MoGeP (P4/nmm, no. 129) by PET-MAD-S 1.6 (machine-learned potential) -> C44 62.02 GPa, VRH Poisson's ratio 0.277
Zn2Ge (Fm-3m, no. 225) by HSE06 hybrid DFT -> C44 33.72 GPa, VRH Poisson's ratio 0.328, polycrystalline longitudinal sound velocity 4.074 km s⁻¹, transverse sound velocity vt of the polycrystalline aggregate 2.062 km s⁻¹, Debye temperature from elastic constants 261.5 K
BaMg2AsBi (P3m1, no. 156) by PET-MAD-S 1.6 (machine-learned potential) -> C44 32.19 GPa, VRH Poisson's ratio 0.227, polycrystalline longitudinal sound velocity 3.836 km s⁻¹, transverse sound velocity vt of the polycrystalline aggregate 2.281 km s⁻¹, Debye temperature from elastic constants 240.4 K
Nb2Ta2CN (P3m1, no. 156) by PET-OMAD-S (machine-learned potential) -> C44 60.01 GPa, VRH Poisson's ratio 0.337, polycrystalline longitudinal sound velocity 5.352 km s⁻¹, transverse sound velocity vt of the polycrystalline aggregate 2.653 km s⁻¹, Debye temperature from elastic constants 372.6 K
TlCsI2 (R3m, no. 160) by PET-MAD-S 1.6 (machine-learned potential) -> C44 9.41 GPa, VRH Poisson's ratio 0.331, polycrystalline longitudinal sound velocity 1.918 km s⁻¹, transverse sound velocity vt of the polycrystalline aggregate 0.963 km s⁻¹, Debye temperature from elastic constants 87.20 K
WNi4 (I4/mmm) by MACE-MPA-0 (machine-learned potential) -> C44 135.2 GPa, VRH Poisson's ratio 0.355, polycrystalline longitudinal sound velocity 5.067 km s⁻¹, transverse sound velocity vt of the polycrystalline aggregate 2.401 km s⁻¹, Debye temperature from elastic constants 352.4 K
LiGaSe2 (P-4m2) by SevenNet-l3i5 (machine-learned potential) -> C44 16.40 GPa, VRH Poisson's ratio 0.312, polycrystalline longitudinal sound velocity 3.728 km s⁻¹, transverse sound velocity vt of the polycrystalline aggregate 1.950 km s⁻¹, Debye temperature from elastic constants 225.7 K
Ti2Zr3NbN6 (P-3m1, no. 164) by PET-OMat-S (machine-learned potential) -> C44 161.9 GPa, VRH Poisson's ratio 0.281, polycrystalline longitudinal sound velocity 7.914 km s⁻¹, transverse sound velocity vt of the polycrystalline aggregate 4.364 km s⁻¹, Debye temperature from elastic constants 648.8 K
In2Sc2Y3N7 (I4/mmm, no. 139) by SevenNet-l3i5 (machine-learned potential) (remark: doubtful: the cell is unstable against strain in DFT) -> C44 97.58 GPa, VRH Poisson's ratio 0.249, polycrystalline longitudinal sound velocity 6.942 km s⁻¹, transverse sound velocity vt of the polycrystalline aggregate 4.015 km s⁻¹, Debye temperature from elastic constants 557.2 K
Zn2Ba2OSe2F2 (I4/mmm, no. 139) by SevenNet-l3i5 (machine-learned potential) -> C44 19.02 GPa, VRH Poisson's ratio 0.354, polycrystalline longitudinal sound velocity 4.071 km s⁻¹, transverse sound velocity vt of the polycrystalline aggregate 1.936 km s⁻¹, Debye temperature from elastic constants 238.8 K
PbBaTe2 (R3m, no. 160) by PET-MAD-S 1.6 (machine-learned potential) -> C44 24.02 GPa, VRH Poisson's ratio 0.273, polycrystalline longitudinal sound velocity 3.003 km s⁻¹, transverse sound velocity vt of the polycrystalline aggregate 1.677 km s⁻¹, Debye temperature from elastic constants 163.8 K
InGaBaS4 (P4/nbm, no. 125) by SevenNet-0 (machine-learned potential) -> C44 10.59 GPa, VRH Poisson's ratio 0.289, polycrystalline longitudinal sound velocity 3.392 km s⁻¹, transverse sound velocity vt of the polycrystalline aggregate 1.848 km s⁻¹, Debye temperature from elastic constants 203.3 K
AlIr2HfCa (I-4m2, no. 119) by PET-OMat-S (machine-learned potential) -> C44 29.59 GPa, VRH Poisson's ratio 0.363, polycrystalline longitudinal sound velocity 4.027 km s⁻¹, transverse sound velocity vt of the polycrystalline aggregate 1.866 km s⁻¹, Debye temperature from elastic constants 229.4 K
GaZn2Ti3 (P-3m1, no. 164) by PET-OMat-S (machine-learned potential) (remark: doubtful: the cell is unstable against strain in DFT) -> C44 33.02 GPa, VRH Poisson's ratio 0.370, polycrystalline longitudinal sound velocity 5.056 km s⁻¹, transverse sound velocity vt of the polycrystalline aggregate 2.295 km s⁻¹, Debye temperature from elastic constants 308.1 K
ZrInGa2 (I-4m2) by MACE-MPA-0 (machine-learned potential) -> C44 50.48 GPa, VRH Poisson's ratio 0.249, polycrystalline longitudinal sound velocity 4.729 km s⁻¹, transverse sound velocity vt of the polycrystalline aggregate 2.735 km s⁻¹, Debye temperature from elastic constants 337.3 K
RhMoVTa (F-43m, no. 216) by DFT (PBEsol) -> C44 91.43 GPa, free-carrier plasma energy averaged over all directions 4.364 eV, direction-averaged ρλ 8.664 10⁻¹⁶ Ω m², VRH Poisson's ratio 0.328, polycrystalline longitudinal sound velocity 5.594 km s⁻¹, transverse sound velocity vt of the polycrystalline aggregate 2.830 km s⁻¹
GaInCuAuSe4 (I-4, no. 82) by r2SCAN meta-GGA -> C44 13.02 GPa, Γ-point frequency of the computational cell's topmost phonon branch 239.6 1/cm, VRH Poisson's ratio 0.386, polycrystalline longitudinal sound velocity 3.630 km s⁻¹, transverse sound velocity vt of the polycrystalline aggregate 1.566 km s⁻¹, Debye temperature from elastic constants 181.3 K
AlScCu2O4 (R-3m, no. 166), 1:1 superlattice by DFT (PBEsol) -> C44 25.93 GPa, VRH Poisson's ratio 0.342, polycrystalline longitudinal sound velocity 6.972 km s⁻¹, transverse sound velocity vt of the polycrystalline aggregate 3.418 km s⁻¹, Debye temperature from elastic constants 509.6 K
In2Al5As6Sb (R3m) by MACE-MPA-0+D3(BJ) (machine-learned potential) -> C44 22.35 GPa, VRH Poisson's ratio 0.338, empirical Vickers hardness estimate 3.969 GPa, polycrystalline longitudinal sound velocity 4.904 km s⁻¹, transverse sound velocity vt of the polycrystalline aggregate 2.426 km s⁻¹, Debye temperature from elastic constants 277.8 K
TlIrFeHf (F-43m, no. 216) by DFT (PBEsol) -> C44 103.8 GPa, VRH Poisson's ratio 0.324, polycrystalline longitudinal sound velocity 4.329 km s⁻¹, transverse sound velocity vt of the polycrystalline aggregate 2.209 km s⁻¹, Debye temperature from elastic constants 292.0 K
ordered HgS0.5Se0.5 (P6_3mc, no. 186) by Stillinger-Weber (force field) -> C44 19.19 GPa, VRH Poisson's ratio 0.340, polycrystalline longitudinal sound velocity 3.314 km s⁻¹, transverse sound velocity vt of the polycrystalline aggregate 1.631 km s⁻¹, Debye temperature from elastic constants 182.8 K
InY5 (P4/mmm, no. 123) by SevenNet-0 (machine-learned potential) -> C44 5.11 GPa, VRH Poisson's ratio 0.437, polycrystalline longitudinal sound velocity 3.210 km s⁻¹, transverse sound velocity vt of the polycrystalline aggregate 1.073 km s⁻¹, Debye temperature from elastic constants 115.8 K
BiInTe2 (R-3m, no. 166) by PET-MAD-S 1.6 (machine-learned potential) -> C44 27.88 GPa, VRH Poisson's ratio 0.280, polycrystalline longitudinal sound velocity 2.750 km s⁻¹, transverse sound velocity vt of the polycrystalline aggregate 1.520 km s⁻¹, Debye temperature from elastic constants 155.5 K
Sr2BaAs2 (P-3m1, no. 164) by r2SCAN meta-GGA -> C44 26.07 GPa, Γ-point frequency of the computational cell's topmost phonon branch 158.1 1/cm, VRH Poisson's ratio 0.280, polycrystalline longitudinal sound velocity 3.595 km s⁻¹, transverse sound velocity vt of the polycrystalline aggregate 1.987 km s⁻¹, Debye temperature from elastic constants 198.7 K